First-principles data

Q: What does r2SCAN+rVV10 give for the etch step *NbF4 + *F → NbF5(g) (the Nb is an adatom, and takes F from the terrace) on Nb(110) with a terrace F density of 0.8 per nm² (1.23 nm² cell) (remark: not checked against measurements; a higher saddle may lie on the way; the product is barely a minimum)?
A: The reverse barrier from the adsorbed products is 0.01 eV.

Q: What does r2SCAN+rVV10 give for the etch step (*O)2SiF2 + HF(g) + NH3(g) → (*O)SiF3 + *OH + NH3(g) (HF breaking the Si-O back bond, with NH3 as the proton's relay) on α-quartz SiO2(0001) slab terminated with 9.7 fluorine atoms per nm² (1.44 nm² cell) (remark: this method missed its lab check on barriers; a barrierless path may exist; a higher saddle may lie on the way; the saddle covers only a later part of the step; the saddle covers only part of the step)?
A: The reverse barrier from the adsorbed products is 0.08 eV.